Simulation summary

1. CuSn4 [Ccce], (110) surface, 8.3 Å film: MS2 calculated band gap 0.00 eV
2. Ba₄Ru₂TaNbO₁₂ [I4/mmm, #139]: GGA-PBEsol calculated band gap 0.00 eV